Q: What does r2SCAN+rVV10 give for SiH3(NiPr2) adsorbed on fluorinated bixbyite Y2O3(111), with 3.1 bridging F per nm² (coverage 0.52 per nm², intact) (remark: not checked against measurements)?
A: The electronic adsorption energy ΔE_ads, exothermic negative is -1.37 eV.

Task: estimate the RPBE-D3//r2SCAN+rVV10 result for EtOH adsorbed on β-Si3N4(10-10) with 4.5 NH2 and 4.5 NH per nm² (adsorbed without dissociation, 0.76/nm²) (remark: not checked against measurements).
Answer: electronic adsorption energy ΔE_ads, exothermic negative -0.74 eV

Q: What does optB88-vdW//rev-vdW-DF2 give for Rh(acac)(cod) adsorbed on Rh(211) (acac: acetylacetonate, cod: 1,5-cyclooctadiene) (remark: the same calculation in rev-vdW-DF2 missed its lab check)?
A: The adsorbate binding energy (negative = attractive) is -3.45 eV.

Task: estimate the RPBE-D3//r2SCAN+rVV10 result for SiH3(NiPr2) adsorbed on hydroxylated wurtzite ZnO(0001), with 5.6 bridging OH per nm² (coverage 0.92 per nm², intact) (remark: not checked against measurements; the slab has an unscreened polarization field; at best metastable, as a reacted form is lower in r2SCAN+rVV10; a bond of the surface opens).
Answer: electronic adsorption energy ΔE_ads, exothermic negative -1.58 eV

Q: What does RPBE-D3//r2SCAN+rVV10 give for HNMe2 adsorbed on graphite(0001) (adsorbed without dissociation, 0.77/nm²)?
A: The electronic adsorption energy ΔE_ads, exothermic negative is -0.30 eV.

Task: estimate the r2SCAN+rVV10//rev-vdW-DF2 result for Ir(EtCp)(chd) adsorbed on Ir(211) precovered with 5.5 H per nm² (1.82 nm² cell, chd: 1,3-cyclohexadiene) (remark: the same calculation in rev-vdW-DF2 missed its lab check on clean surfaces; an adsorbate's ring lies on the surface, and has nearly left its metal).
Answer: adsorbate binding energy (negative = attractive) -4.27 eV and coverage-induced change in adsorption energy from the clean surface (positive if weaker) 1.42 eV

Task: estimate the optB88-vdW//rev-vdW-DF2 result for PtF6 adsorbed on Si-terminated PtSi(011) (axes b < a < c) precovered with 5.7 I per nm² (1.58 nm² cell) (remark: the same calculation in rev-vdW-DF2 missed its lab check on clean surfaces; the surface itself rearranges; includes a transfer of charge that depends on the cell, and is probably overstated; an adsorbed state may be short-lived; only a state on top of the layer, and a chemisorbed one may have been missed).
Answer: adsorbate binding energy (negative = attractive) -2.88 eV

Q: What does r2SCAN+rVV10//rev-vdW-DF2 give for SiH(CH3)3 adsorbed on Mo(110) precovered with 5.3 I per nm² (1.12 nm² cell) (remark: the same calculation in rev-vdW-DF2 missed its lab check on clean surfaces)?
A: The adsorbate binding energy (negative = attractive) is -0.36 eV.